When the (100) surface of Ni2InBi [Pmn21] (4.0 Å film) is calculated with PW91, the electronic density of states near the Fermi level (within about 0.2 eV) is 0.816 states/eV per atom.
We ran PBEsol on the $\mathrm{Al_{Si}}$ defect (next to 6 Co and 3 Pd) in CoPdSi [P$\bar{6}$2m] (1/9 substitution) and found that its ΔE$_{sub}$ is 1.0 eV.